Simulation summary

We ran LAK on r²SCAN geometries on an O atom (bonded to 2 In and 2 Zn; 3.06 Å from the defect) at interstitial H (charge -1; as a hydroxyl; nearest metals In at 2.5 Å, In at 2.7 Å, Zn at 2.7 Å, In at 2.7 Å and In at 2.9 Å) in amorphous InGaZnO4 of low density (5.53 g/cm³) (remark: such values missed their lab check; a learned potential made the glass; metals trap two of the electrons, and in HSE06 such forms are almost never as stable as charge +1; includes a lasting rearrangement of the glass) and found that its electric quadrupole coupling constant C_Q of the O-17 nucleus is -2.18 MHz.